hexagonal RhO5C2 (space group P63/mmc) was studied in r²SCAN+rVV10 (remark: the magnetic order is undecided), where its net magnetization equals 0.2 μ_B/atom.

Ba2CoO4 (space group P21/c) was studied in r²SCAN, where its net magnetization equals 0.0 μ_B/atom.

orthorhombic dicopper trioxide (space group Fdd2) was studied in SCAN, where its net magnetization equals 0.0 μ_B/atom.

hexagonal Mo3Ni2O8 (space group P63mc) was studied in r²SCAN+U (remark: the magnetic order is undecided), where its net magnetization equals 0.3 μ_B/atom.

Within r²SCAN+U, tetragonal iron(III) tantalate (space group I41md) is found to have a net magnetization of 0.0 μ_B/atom.

orthorhombic Zn4YGe2 (space group Cmc21) was studied in r²SCAN, where its net magnetization equals 0.0 μ_B/atom.

Within r²SCAN, monoclinic FeMnCeB6 (space group C2/m) is found to have a net magnetization of 0.0 μ_B/atom.

Within r²SCAN+U+rVV10, Ni2PdSnO5 (space group Pm) is found to have a net magnetization of 0.1 μ_B/atom.

Mg2Sc2O5 (space group Pbam) was studied in r²SCAN, where its net magnetization equals 0.0 μ_B/atom.

Within r²SCAN+U+rVV10, monoclinic PdFeSbO5 (space group P21) is found to have a net magnetization of 0.0 μ_B/atom.

Within r²SCAN, Si2CO6 (space group Imma) is found to have a net magnetization of 0.0 μ_B/atom.

Within r²SCAN+U, rhombohedral PdMn3Ac4O12 (space group R-3) is found to have a net magnetization of 0.0 μ_B/atom.

Within GGA-PBEsol, monoclinic Co2ScLaC2 (space group P21) is found to have a net magnetization of 0.0 μ_B/atom.

BaPdSc2O6 (space group P63/mcm) was studied in r²SCAN+rVV10, where its net magnetization equals 0.0 μ_B/atom.

orthorhombic Ti7Si3 (space group Cmme) was studied in r²SCAN, where its net magnetization equals 0.0 μ_B/atom.

trigonal Mg2BaP2 (space group P-3m1) was studied in r²SCAN, where its net magnetization equals 0.0 μ_B/atom.

cubic silicon dioxide (space group Ia-3d) was studied in HSE, where its net magnetization equals 0.0 μ_B/atom.

triclinic Cu5Si2S (space group P-1) was studied in r²SCAN, where its net magnetization equals 0.0 μ_B/atom.

Within r²SCANh, orthorhombic GeWO4 (space group Pnna) is found to have a net magnetization of 0.0 μ_B/atom.

orthorhombic Ge3O5 (space group Pmmn) was studied in r²SCAN, where its net magnetization equals 0.0 μ_B/atom.

Within r²SCAN+rVV10, monoclinic PtBiO4 (space group P2/m) is found to have a net magnetization of 0.0 μ_B/atom.

Within HSE, monoclinic Fe6Mn4O15 (space group C2/c) is found to have a net magnetization of 0.0 μ_B/atom.

Within r²SCAN+rVV10, monoclinic GaZnPO (space group P21/c) is found to have a net magnetization of 0.0 μ_B/atom.

Within r²SCAN, tetragonal Sn2AgHf (space group I4/mmm) is found to have a net magnetization of 0.0 μ_B/atom.

trigonal Be4ZnMgN4 (space group P-3m1) was studied in r²SCAN, where its net magnetization equals 0.0 μ_B/atom.

Within r²SCAN, tetragonal AuVHf2 (space group I4/mmm) is found to have a net magnetization of 0.6 μ_B/atom.

Within r²SCAN+U, rhombohedral Mn2O6S (space group R3m) (remark: the magnetic order is undecided) is found to have a net magnetization of 0.9 μ_B/atom.

trigonal RhCuS2 (space group P3m1) was studied in r²SCAN, where its net magnetization equals 0.0 μ_B/atom.

Within r²SCAN+rVV10, SnN2O6 (space group P21) is found to have a net magnetization of 0.0 μ_B/atom.

CdTh5Se4 (space group C2/m) was studied in r²SCAN+rVV10, where its net magnetization equals 0.0 μ_B/atom.

Within r²SCAN+rVV10, orthorhombic Cd3Hg2Se5 (space group Imm2) is found to have a net magnetization of 0.0 μ_B/atom.

Within r²SCAN, monoclinic Co3FeBa2As4 (space group Cm) is found to have a net magnetization of 0.0 μ_B/atom.